crystal	system	functional	remark	intrinsic coercive field from the path's steepest slope (forward) [MV/cm]	intrinsic coercive field from the path's steepest slope (backward) [MV/cm]
Al-substituted polar orthorhombic HfO2 with Al on 6.25% of cation sites and 1.56% of the O sites vacant to compensate it	ε = 0% (biaxial), (111) film, Hf30Al2O63 SQS supercell, uniform P reversal along the tetragonal-mediated path	DFT (LDA)	the same calculation in r2SCAN+rVV10 missed its lab check; the tetragonal structure is distorted; real films switch at far lower fields	12.3	7.8
polar orthorhombic (Pca21) HfO2 with Ce on 6.25% of the cation sites	(111) film at -2% biaxial strain, one quasi-random Hf30Ce2O64 cell, uniform polarization reversal with the polar and spacer layers swapping roles	r2SCAN+rVV10	this method missed its lab check; real films switch at far lower fields	12.7	12.8
Mg-doped wurtzite ZnO with Mg on 66.7% of cation sites	(0001) epitaxial film, biaxial strain of +1%, alloy modelled by one Mg32Zn16O48 SQS, spatially uniform P reversal passing through hexagonal BN-like layers	r2SCAN+rVV10	this method missed its lab check; real films switch at far lower fields	12.7	12.7
Pca2_1 HfO2:(Al,Sc) with 3.12% Al and 3.12% Sc on the cation sublattice and 1.56% charge-compensating V_O on the O sublattice	stress-free, single Hf30AlScO63 special quasirandom structure, collective polarization reversal through the nonpolar tetragonal intermediate	DFT (LDA)	the same calculation in r2SCAN+rVV10 missed its lab check; real films switch at far lower fields	15.1	11.8
wurtzite Al0.75Sc0.25N with B on 8.33% of the cation sites	(0001) film at -1% biaxial strain, one quasi-random Al32Sc12B4N48 cell, uniform polarization reversal through the layered hexagonal structure	DFT-PBEsol	the same calculation in r2SCAN+rVV10 missed its lab check; real films switch at far lower fields	21.6	21.5
Sm-substituted polar orthorhombic ZrO2 with Sm on 6.25% of cation sites and 1.56% of the O sites vacant to compensate it	stress-free, single Zr30Sm2O63 special quasirandom structure, collective polarization reversal through the nonpolar tetragonal intermediate	DFT-r2SCAN	the same calculation in r2SCAN+rVV10 missed its lab check; real films switch at far lower fields	7.4	4.2
Mg-Si co-doped wurtzite GaN with 25% Mg and 25% Si on the cation sites	fully relaxed, one Ga24Mg12Si12N48 SQS, uniform switching through the layered hexagonal (P6_3/mmc) structure	DFT-r2SCAN	the same calculation in r2SCAN+rVV10 missed its lab check; real films switch at far lower fields	42.5	43.9
Ca-substituted polar orthorhombic HfO2 with Ca on 3.12% of cation sites and 1.56% of the O sites vacant to compensate it	(001)-oriented film at -1% epitaxial strain, biaxial, one Hf31CaO63 special quasirandom structure, uniform switching in which polar layers become spacers and vice versa	DFT-r2SCAN	the same calculation in r2SCAN+rVV10 missed its lab check; real films switch at far lower fields	15.3	14.6